Computed values

Calculations on a surface Rh atom (bonded to 9 Rh, and to 2 C of the adsorbate; 0.2 Å above the adsorbate-free surface's top heavy atom) beside intact adsorbed acetylacetone (enol) on clean (111) surface of rhodium (coverage 1.01 per nm²) with r²SCAN on r²SCAN+rVV10 geometries yield a Bader charge of Rh (ground state) of 0.05 e and a Bader charge of Rh (with the core hole, counting its charge) of -0.07 e.